compound, symmetry, case, method, remark, substitution energy E_sub [eV]
MnCo2CuN, P2/m, "Cd-for-Cu substitution (CdCu), site fraction 1/6", r²SCAN+rVV10, doubtful: it includes the strain energy of another functional's geometry, 0.08
Al2TiO5, Cmc21, "Si substituting for Al (site 1 of 2), 1 in 12", DFT-PBEsol, -, 1.85
ordered GaP0.75As0.25, Cmc2_1, "Ge-for-As substitution (GeAs), site fraction 1/4", hybrid DFT (HSE06), doubtful: it includes the strain energy of another functional's geometry, 1.89
tetragonal scheelite bismuth orthovanadate, I4_1/a, "Cd-for-vanadium substitution (Cd_V), site fraction 1/4", DFT (r2SCAN), -, 9.06
ordered HfS0.25Se1.5Te0.25, P3m1, "I-for-Se substitution (ISe) (site 6 of 6), site fraction 1/24", SG4, doubtful: it includes the strain energy of another functional's geometry, 0.47
Ba2Ir3O8, C2/m, "Cl substituting for O (site 2 of 3), 1 in 16", vdW-DF, doubtful: it includes the strain energy of another functional's geometry, 1.27
Ge2BiSb3Te8, Cm, "Pb substituting for Sb (site 2 of 3), 1 in 9", rVV10, -, -0.33
YCo3O6, C2/m, "Ir substituting for Co (site 1 of 2), 1 in 9", optB88-vdW, doubtful: it includes the strain energy of another functional's geometry, 2.00